DFT results

Compound & Symmetry & Case & Method & Remark & Result & experiment \\
\hline
tetragonal CaTiO$_{3}$ & - & -2.25% [001] uniaxial strain, lateral dimensions fixed & DFT-HSE06 & - & calculated E$_{g}$ 3.86 eV & unstrained CaTiO3 (Pnma): band gap = 3.49 eV \\
Nb4CrOsB4 & P4/m & - & DFT-r2SCAN & - & cell volume per atom 11.6 A^3/atom & - \\
VAu$_{3}$ & Pm$\bar{3}$m & in the VRh$_{3}$ lattice & DFT-r2SCAN & - & net magnetic moment μ 0.91 μB/atom & - \\
Li$_{2}$AgAsI$_{6}$ & R$\bar{3}$ & - & PBE0 & - & calculated E$_{g}$ 3.13 eV & - \\
SiI$_{4}$ & I$\bar{4}$2m & - & r²SCAN+D3(BJ) & - & ρ$_{calc}$ 4.087 g/cc; average nearest-neighbor distance 2.440 Å; unit-cell parameter a 6.226 Å; lattice parameter c 11.23 Å; average of the 4 shortest interatomic distances from the Si site 2.440 Å & SiI4 (cubic, Pa-3): density = 4.198 g/cm³ \\
AsS$_{2}$ & C2/m & +2% uniaxial deformation along [010] & HSE06+D3 & - & cell volume per atom 23.7 A^3/atom & - \\
Ni$_{2}$Cu$_{5}$ & C2/c & - & SevenNet-l3i5 (machine-learned potential) & - & enthalpy of formation 0.01 eV per atom & - \\
ordered AlSe$_{0.2}$S$_{0.8}$ & Immm & - & DFT-r2SCAN & - & average DOS within approximately ±0.2 eV of the Fermi level 0.396 states/eV per atom & - \\
Sn4AsP3 & Pm-3m & - & DFT-r2SCAN & - & softest optical mode frequency at q = 0 (negative if unstable) 53.15 cm-1 & - \\
ReTe$_{2}$ & P$\bar{6}$m2 & in the WTe$_{2}$ lattice & rev-vdW-DF2 & - & average DOS within approximately ±0.4 eV of the Fermi level 0.869 states/eV per atom; spin polarisation in the vicinity of the Fermi level 19.43 % & - \\
FeCoIn & I4mm & - & SevenNet-0 (machine-learned potential) & doubtful: it relaxed to a cell whose proportions differ from the given one's by over 8% & cell volume per atom 14.7 A^3/atom & - \\
TiMn$_{2}$Te$_{6}$ & P$\bar{3}$m1 & - & DFT-HSE06 & - & net magnetic moment μ 0.71 μB/atom & - \\
Lu2S3 & Pnma & +2% uniaxial strain along [001], other dimensions held & DFT-r2SCAN & - & m$_{e}$* 0.45 m_0 & - \\
BeCN$_{2}$ & I$\bar{4}$2d & - & evGW0@PBEsol & - & calculated E$_{g}$ (direct) 7.135 eV & - \\
cubic ZnO$_{2}$ & - & +3% [111] uniaxial strain, lateral dimensions fixed & DFT-HSE06 & - & calculated E$_{g}$ (direct) 4.435 eV; energy relative to the unstrained structure 6.348 meV/atom; tension-positive uniaxial stress 7.492 GPa & - \\
tetragonal Mo$_{2}$B & I4/mcm & - & DFT-HSE06 & - & average DOS within approximately ±0.2 eV of the Fermi level 0.497 states/eV per atom & - \\